First-principles data

compound  space group  functional  distance to the convex hull [meV atom⁻¹]  density [g cm⁻³]
Sr₁₆Cu₈O₂₃  P1̄, No. 2  r2SCAN+U  13  5.43